MoO6W (space group Cmm2) by PBEsol => volume 14 Å³/atom
HfLu2MgO6 (space group R-3) by MACE-MPA-0 (machine-learned potential) => volume 13 Å³/atom
BeZn2CdTe4 (space group P-42m) by MACE-MPA-0 (machine-learned potential) => volume 30 Å³/atom
O6Ti2Zr (space group Cm), P = 2.5 GPa by CHGNet 0.3.0 (machine-learned potential) => volume 12 Å³/atom